Simulation summary

Formula & Symmetry & System & Theory & Result \\
\hline
SnSi5C4Ge2 & P3m1 & neutral silicon antisite on the germanium site (3-fold site), 48-atom supercell & DFT (PBEsol) & density of states within about 0.4 eV of the Fermi energy 0.156 states/eV per atom \\
YAlO3 & R32 & neutral native yttrium interstitial, 40-atom supercell & r2SCAN+D3(BJ)-ATM & total magnetic moment per cell 1 μB; maximum spin magnetic moment on a single atom 0.132 μB \\